polar o-Hf0.5Zr0.5O2 with 6.25% of the cations replaced by La and 1.56% of the O sites left vacant as compensation, (001) thin film, in-plane biaxial strain +2%, one Hf15Zr15La2O63 quasirandom supercell, homogeneous ferroelectric switching with the path passing through the tetragonal polymorph; r2SCAN+rVV10 (remark: the tetragonal structure is no minimum here, so the path may pass by others); volume per cation site (at the transition state) 35.22 Å³; calculated band gap (at the transition state) 3.95 eV
monoclinic (P21/c) Hf0.5Zr0.5O2 with Ga on 12.5% of the cation sites and compensating vacancies on 3.12% of the O sites, clamped to the polar phase's (001) plane at 0% biaxial strain, in its own lowest orientation, one quasi-random Hf14Zr14Ga4O62 cell; r2SCAN+rVV10; volume per cation site 34.19 Å³; mean in-plane stress (positive if tensile) 0.9 GPa
wurtzite Al0.75Sc0.25N with 8.33% Ga on the cation sublattice, (0001) film under -1% biaxial strain, one quasirandom Al32Sc12Ga4N48 supercell, lowest of the unconstrained polarization-reversal paths found, 48 f.u. reversed; r2SCAN+rVV10; volume per cation site (at the transition state) 22.74 Å³; c/a ratio (at the transition state) 1.616; calculated band gap (at the transition state) 3.77 eV
tetragonal Hf0.5Zr0.5O2:Sc,P (P42/nmc, 3.12% Sc and 3.12% P relative to all cations), stress-free, Hf15Zr15ScPO64 SQS supercell, one configuration; r2SCAN+rVV10; volume per cation site 33.16 Å³
polar orthorhombic (Pca21) HfO2 with Lu on 6.25% of the cation sites and compensating vacancies on 1.56% of the O sites, stress-free, one quasi-random Hf30Lu2O63 cell, uniform polarization reversal with oxygen crossing the cation planes, through Pbcm; r2SCAN+rVV10; volume per cation site (at the transition state) 32.61 Å³; calculated band gap (at the transition state) 3.64 eV
Mg and Hf co-doped wurtzite AlN (8.33% and 8.33% of cation sites, respectively), zero stress, single Al40Mg4Hf4N48 SQS, homogeneous polarization switching via the nonpolar h-BN-like phase; r2SCAN+rVV10; volume per cation site (at the transition state) 20.65 Å³; c/a ratio (at the transition state) 1.299; calculated band gap (at the transition state) 2.58 eV
wurtzite ZnO with 8.33% Li on the cation sublattice compensated by V_O on 4.17% of O sites, stress-free, Zn44Li4O46 SQS supercell, one configuration; r2SCAN+rVV10; volume per cation site 23.47 Å³; c/a ratio 1.612; mean internal parameter u 0.3785
Pca2₁ HfO2 with 6.25% Ce on the cation sites, (001) growth plane, 0% biaxial strain, disorder represented by a single quasi-random Hf30Ce2O64 supercell; r2SCAN+rVV10; volume per cation site 33.61 Å³; mean polar displacement of the anions from their fluorite sites 0.279 Å; mean in-plane stress (positive if tensile) 0.0 GPa
aluminum- and yttrium-doped Pca2_1 HfO2 with the two dopants on 6.25% and 6.25% of the cation sites respectively and 3.12% of the O sites vacant for charge compensation, stress-free, Hf28Al2Y2O62 SQS supercell, one configuration; r2SCAN+rVV10 (remark: the polar phase is strongly distorted); volume per cation site 33.14 Å³; mean polar displacement of the anions from their fluorite sites 0.155 Å
layered hexagonal (held flat) AlN with Gd on 16.7% of the cation sites, clamped to the wurtzite phase's (0001) plane at +3% biaxial strain, one quasi-random Al40Gd8N48 cell; r2SCAN+rVV10; volume per cation site 21.79 Å³; c/a ratio 1.370; mean in-plane stress (positive if tensile) -9.2 GPa
wurtzite AlN with Sc on 27.1% of the cation sites, (0001) film at +1% biaxial strain, one quasi-random Al35Sc13N48 cell; r2SCAN+rVV10; volume per cation site 22.79 Å³; c/a ratio 1.518; mean internal parameter u 0.3963; mean in-plane stress (positive if tensile) 3.2 GPa
wurtzite Al0.83Sc0.17N with 12.5% In on the cation sublattice, no applied stress, one quasirandom Al34Sc8In6N48 supercell, lowest-energy route found for polarity inversion of 48 f.u., path unconstrained; r2SCAN+rVV10; volume per cation site (at the transition state) 23.40 Å³; c/a ratio (at the transition state) 1.578; calculated band gap (at the transition state) 3.12 eV
aluminum- and titanium-doped Pca2_1 HfO2 with the two dopants on 12.5% and 6.25% of the cation sites respectively and 3.12% of the O sites vacant for charge compensation, no applied stress, one quasirandom Hf26Al4Ti2O62 supercell, lowest-energy route found for polarity inversion of 32 f.u., path unconstrained; r2SCAN+rVV10 (remark: the polar phase is strongly distorted); volume per cation site (at the transition state) 32.04 Å³; calculated band gap (at the transition state) 3.58 eV
wurtzite GaN with 8.33% Lu on the cation sublattice, (0001) film under -3% biaxial strain, one quasirandom Ga44Lu4N48 supercell, lowest of the unconstrained polarization-reversal paths found, 48 f.u. reversed; r2SCAN+rVV10; volume per cation site (at the transition state) 22.96 Å³; c/a ratio (at the transition state) 1.738; calculated band gap (at the transition state) 2.40 eV
Mg and Ta co-doped wurtzite AlN (8.33% and 4.17% of cation sites, respectively), no applied stress, one quasirandom Al42Mg4Ta2N48 supercell, lowest-energy route found for polarity inversion of 48 f.u., path unconstrained; r2SCAN+rVV10; volume per cation site (at the transition state) 21.74 Å³; c/a ratio (at the transition state) 1.599; calculated band gap (at the transition state) 2.78 eV
Pca2_1 HfO2:W with 12.5% W and 6.25% charge-compensating vacancies, both on the cation sublattice, no applied stress, one quasirandom Hf26W4O64 supercell, lowest-energy route found for polarity inversion of 32 f.u., path unconstrained; r2SCAN+rVV10 (remark: the saddle is unconfirmed); volume per cation site (at the transition state) 34.44 Å³; calculated band gap (at the transition state) 3.32 eV
polar o-Hf0.5Zr0.5O2 with 9.38% of the cations replaced by Mg and 4.69% of the O sites left vacant as compensation, stress-free, Zr15Hf14Mg3O61 SQS supercell, one configuration; r2SCAN+rVV10; volume per cation site 33.23 Å³; mean polar displacement of the anions from their fluorite sites 0.224 Å
wurtzite Al0.67Sc0.33N with 8.33% Ga on the cation sublattice, zero stress, single Al28Sc16Ga4N48 SQS, homogeneous polarization switching via the nonpolar h-BN-like phase; r2SCAN+rVV10; volume per cation site (at the transition state) 22.12 Å³; c/a ratio (at the transition state) 1.286; calculated band gap (at the transition state) 2.06 eV
monoclinic P21/c HfO2 with 6.25% cation-site La doping and 1.56% of O sites vacant for charge compensation, -3% biaxial strain relative to the polar phase's (111) plane, lowest-energy orientation for this phase, one Hf30La2O63 SQS cell; r2SCAN+rVV10; volume per cation site 34.03 Å³; mean in-plane stress (positive if tensile) -7.9 GPa
polar orthorhombic (Pca21) Hf0.5Zr0.5O2 with Lu on 3.12% of the cation sites and Ta on 3.12% of the cation sites, stress-free, one quasi-random Hf15Zr15LuTaO64 cell; r2SCAN+rVV10; volume per cation site 33.52 Å³; mean polar displacement of the anions from their fluorite sites 0.287 Å
polar o-ZrO2 with 3.12% of the cations replaced by Pb and 1.56% of the O sites left vacant as compensation, unstressed, one Zr31PbO63 SQS, uniform polarization inversion, polar → tetragonal → reversed polar; r2SCAN+rVV10; volume per cation site (at the transition state) 34.22 Å³; calculated band gap (at the transition state) 3.27 eV
O-deficient orthorhombic Pca2_1 Hf0.5Zr0.5O2 with uncompensated vacancies on 1.56% of the O sites, stress-free, Hf16Zr16O63 SQS supercell, one configuration; r2SCAN+rVV10; volume per cation site 33.43 Å³; mean polar displacement of the anions from their fluorite sites 0.296 Å
N-doped m-ZrO2 (P21/c), 3.12% of anion sites substituted, with 1.56% compensating O vacancies, pseudomorphic to the polar phase's (001) plane biaxially strained by +2%, adopting its own minimum-energy orientation, Zr32O61N2 cell; r2SCAN+rVV10; volume per cation site 35.30 Å³; mean in-plane stress (positive if tensile) 0.0 GPa
wurtzite ZnO with Mg on 66.7% of the cation sites, stress-free, one quasi-random Mg32Zn16O48 cell; r2SCAN+rVV10; volume per cation site 23.44 Å³; c/a ratio 1.566; mean internal parameter u 0.3881